{"formula": "gas-phase dissociative electron attachment e⁻ + nPr → C2H5⁻ + CH2", "case": "parent molecule: propyl radical", "xc": "CCSD(T)//ωB97X-D3(BJ)", "remark": "not checked against measurements", "thermodynamic threshold (T = 0 K) [eV]": 4.37}
{"formula": "amorphous InGaZnO4 cooled from the melt at 3 K/ps", "case": "O atom (bonded to 1 In, 2 Ga and 1 Zn; 3.49 Å from the defect) at interstitial H (charge -1; as a hydroxyl; nearest metals Zn at 2.2 Å, In at 2.6 Å, Ga at 2.6 Å, In at 2.7 Å and In at 2.8 Å)", "xc": "LAK on r2SCAN geometries", "remark": "such values missed their lab check; a learned potential made the glass; metals trap two of the electrons, and in HSE06 such forms are almost never as stable as charge +1; includes a lasting rearrangement of the glass; the sign means little, as η is near 1", "¹⁷O quadrupolar coupling constant C_Q [MHz]": 3.05}
{"formula": "amorphous InGaZnO_x (In/Ga/Zn molar ratio 4/1/1)", "case": "O atom (neighbours Zn at 1.98 Å (which has 5 O), In at 2.13 Å (4 O), In at 2.16 Å (6 O), In at 2.22 Å (6 O); 2.96 Å from the defect) at an O vacancy (charge 0; the missing O was bonded to 2 In, 1 Ga and 1 Zn; nearest metals Ga at 1.3 Å, In at 2.0 Å, In at 2.4 Å, Zn at 2.5 Å and In at 3.5 Å)", "xc": "LAK on r2SCAN geometries", "remark": "such values missed their lab check; a learned potential made the glass", "¹⁷O quadrupolar coupling constant C_Q [MHz]": -1.61, "electric-field-gradient (EFG) asymmetry η": 0.44}
{"formula": "Si(100)-(2×1), with one H on each dimer atom", "case": "reaction Si-H* + Hf(MeCp)2Me(OMe) → Si-Hf(MeCp)2Me* + MeOH (Hf(MeCp)2Me(OMe) = methoxo(methyl)bis(methylcyclopentadienyl)hafnium), 1.18 nm² cell", "xc": "r2SCAN+rVV10", "remark": "not checked against measurements", "final-state energy with products adsorbed, relative to reactants at infinite separation [eV]": 0.70, "reaction energy including product desorption, relative to the separated reactants [eV]": 0.90, "desorption energy of the gaseous by-product [eV]": 0.20}